Si(100)-(2×1) slab with one OH at the same end of every dimer in a row and one H at the opposite end, C atom (in C2HF3O2; bonded to 3 F and C) of reacted CF3COOH (inserted into a surface Si-Si bond), coverage 0.85 per nm² / r2SCAN on r2SCAN+rVV10 geometries (remark: other products may be lower) / Bader effective charge of carbon in the ground state: 1.82 e
shorted MFM stack of RhAl(110)/o-HfO2(001) (Pca21)/RhAl(110), 8 cation planes thick, CsCl-type RhAl strained to fit the film, abrupt single-domain model, polarization counted from cubic fluorite / PBEsol with a finer k-mesh on r2SCAN+rVV10 geometries (remark: the same calculation in r2SCAN+rVV10 missed its lab check; includes any change in the interface's bonding) / change in electron barrier height on polarisation reversal (pointing away from the electrode minus towards it): -0.29 eV
Si(nPr)Cl3 adsorbed on bare monoclinic WO3(001), coverage 0.92 per nm², intact / rev-vdW-DF2//r2SCAN+rVV10 (remark: not checked against measurements; at best metastable, as a reacted form is lower in r2SCAN+rVV10) / binding energy to the surface (negative if bound): -0.65 eV
cubic indium(III) oxide, oxygen–oxygen complex (O_{i}–O_{i}), in its lowest form at each charge / HSEsol (remark: not checked against measurements) / lowest eigenvalue of the elastic dipole tensor in charge state -2, with the Fermi level at the VBM (positive for lattice expansion): 17.1 eV / elastic dipole P_mid (intermediate eigenvalue, positive for outward expansion of the crystal), charge -2, E_F = VBM: 20.2 eV / P_max(q = -2, E_F = E_VBM), largest eigenvalue of the elastic dipole tensor (positive = expansion): 21.5 eV